Q: What does GGA-PBEsol give for a (1 0 0) slab of Sr2FeO3Cl [P4/nmm] (3.9 Å film) (remark: not the ground state)?
A: The E_vac − E_VBM is 4.48 eV.

Task: estimate the GGA-PBEsol result for a 2D slab of boron monophosphide [P63/mmc] (2 layers).
Answer: conduction band minimum below the vacuum level 4.86 eV